According to PBEsol+DMFT, Cs₂CoSiO₄ (Cmc2₁) has a largest paramagnetic-state d-shell local moment at long times of 2.878 μB and a max. instantaneous d moment of 2.904 μB.
At the PBEsol+DMFT level, Os on the Fe site (OsFe) (next to 7 Fe, 3 Ni and 4 P) in Fe₂NiP (P1) (substitution level 1/16) shows a largest paramagnetic-state d-shell local moment at long times of 1.993 μB and a max. instantaneous d moment of 2.437 μB.
At the PBEsol+DMFT level, Co₂Hf₃Ge₄ (C2/m) shows a largest paramagnetic-state d-shell local moment at long times of 0.248 μB, a max. instantaneous d moment of 1.390 μB and a quasiparticle mass renormalisation of 1.310.
According to PBEsol+DMFT, the RuNi₅(010) surface (Pmmn) (film thickness 7.5 Å) has a largest paramagnetic-state d-shell local moment at long times of 0.413 μB, a max. instantaneous d moment of 1.591 μB and a quasiparticle mass renormalisation of 1.990.
At the PBEsol+DMFT level, a neutral In interstitial in InCrGaF6 (C2) (27-atom cell) shows a largest paramagnetic-state d-shell local moment at long times of 3.941 μB and a max. instantaneous d moment of 3.968 μB.
According to PBEsol+DMFT, MnPt₄Zn₃ (Pmmm) has a largest paramagnetic-state d-shell local moment at long times of 3.950 μB and a max. instantaneous d moment of 4.046 μB.
At the PBEsol+DMFT level, FeCo₄Pt₅ (Pmmm) shows a largest paramagnetic-state d-shell local moment at long times of 2.552 μB and a max. instantaneous d moment of 2.803 μB.
According to PBEsol+DMFT, Zr on the vanadium site (Zr(V)) (site 1 of 4) in CaV₄O₁₀ (Pm) (substitution level 1/8) has a largest paramagnetic-state d-shell local moment at long times of 0.919 μB and a max. instantaneous d moment of 1.600 μB.
According to PBEsol+DMFT, Zr on the Sc site (ZrSc) in ScIrCoGa (F-43m) (substitution level 1/8) has a largest paramagnetic-state d-shell local moment at long times of 0.290 μB and a max. instantaneous d moment of 1.448 μB.
At the PBEsol+DMFT level, Zr on the Co site (ZrCo) (site 1 of 2) in C14 TaCo₂ (P6₃/mmc) (substitution level 1/24) shows a largest paramagnetic-state d-shell local moment at long times of 0.414 μB and a max. instantaneous d moment of 1.518 μB.
At the PBEsol+DMFT level, Sn substituting for Ti in corundum-type Ti2O3 (R-3c) (1 in 16) shows a largest paramagnetic-state d-shell local moment at long times of 0.369 μB and a max. instantaneous d moment of 1.409 μB.
According to PBEsol+DMFT, the CoCu₃(010) surface (C2/m) (film thickness 3.7 Å) has a largest paramagnetic-state d-shell local moment at long times of 1.707 μB, a max. instantaneous d moment of 1.872 μB and a quasiparticle mass renormalisation of 7.931.